Calculated properties

LDA run on GeBi2Se2Te2 [#119] finished: E_form = -0.1 eV atom⁻¹
SevenNet-l3i5 (machine-learned potential) run on TaNb5As2P4 [#44] finished: E_form = -0.9 eV atom⁻¹
PET-OMat-S (machine-learned potential) run on CdHg4Te5 [#119] finished: E_form = -0.2 eV atom⁻¹
MS2 run on rock-salt VN [Fm-3m] (remark: doubtful: it includes the strain energy of another functional's geometry) finished: E_form = -1.0 eV atom⁻¹ [measured: formation enthalpy = -217.3 kJ/mol (B1)]
GGA-PBEsol run on CoAl3 [#123] finished: E_form = -0.3 eV atom⁻¹ [measured: CoAl3 (phase not stated): formation enthalpy = -36.4 kcal/mol (298 K)]
PET-MAD-S 1.6+D3(BJ) (machine-learned potential) run on Mo4S3Se5 [#156], 25% unlike-species pairs, P3m1 ordering finished: E_form = -0.9 eV atom⁻¹
LDA run on Cd3Al2SnO8 [#8] (remark: doubtful: it includes the strain energy of another functional's geometry) finished: E_form = -2.2 eV atom⁻¹
GGA-PBE run on ZnBi2GeO6 [#146] finished: E_form = -1.3 eV atom⁻¹
MACE-MPA-0 (machine-learned potential) run on Ti2IrCo5 [#38] finished: E_form = -0.3 eV atom⁻¹
MS2 run on Hg6S4SeTe [#156] (remark: doubtful: it includes the strain energy of another functional's geometry) finished: E_form = -0.1 eV atom⁻¹
MACE-MPA-0 (machine-learned potential) run on TaOSe [Cmmm] finished: E_form = -1.6 eV atom⁻¹
PBE+D3(BJ) run on InGaSSe [#187] finished: E_form = -0.6 eV atom⁻¹
PBE+D3(BJ) run on SnTaSe2Te2 [#8] finished: E_form = -0.3 eV atom⁻¹
GGA-PBE run on Na2InGa [F-43m] finished: E_form = -0.1 eV atom⁻¹
r²SCAN run on LuScTa2O8 [#8] (remark: doubtful: it includes the strain energy of another functional's geometry) finished: E_form = -3.4 eV atom⁻¹
GGA-PBEsol run on Ca3NbO4 [Pm-3m] finished: E_form = -2.5 eV atom⁻¹